A Zn atom (bonded to 4 O; 2.42 Å from the defect) at interstitial H (charge -1; as a hydroxyl; nearest metals Zn at 2.4 Å, Ga at 2.6 Å, Ga at 2.7 Å, Zn at 3.0 Å and Ga at 3.0 Å) in a-In–Ga–Zn–O with cation ratio In:Ga:Zn = 1:1:2 was studied in DFT (r2SCAN) (remark: not checked against measurements; a learned potential made the glass; metals trap two of the electrons, and in HSE06 such forms are almost never as stable as charge +1; without the cell's charged background, about 0.2 eV higher per unit of positive charge; with the core hole its sign may differ), where its initial-state Zn 1s binding-energy shift (relative to its element's mean in the defect-free film) equals 0.51 eV and its initial-state Zn 1s binding-energy shift (relative to the same atom without the defect) equals -0.37 eV.